Crystal	Case	Functional	ΔE_el(triplet → quintet) [eV]
gaseous Co(iPr-amd)2⁺	triplet, cation of: bis(N,N'-diisopropylacetamidinato)cobalt	B2GP-PLYP-D3(BJ)//ωB97X-D3(BJ)	0.39